First-principles data

| Formula | Case | Functional | Length of the W-Br bond being cleaved [Å] | W–Br Mayer BO (bond being broken) | Length of the Al-C bond being cleaved [Å] | Al–C Mayer BO (bond being broken) | Distance between the W and C atoms of the bond being made [Å] | MBO of the forming W–C bond |
|---|---|---|---|---|---|---|---|---|
| TS for the homogeneous vapor-phase exchange of ligands that converts WBr5 and Al(CH3)3 into W(CH3)Br4 and Al(CH3)2Br | on the doublet potential energy surface | ωB97X-V | 2.53 | 0.87 | 1.99 | 0.97 | 3.51 | 0.12 |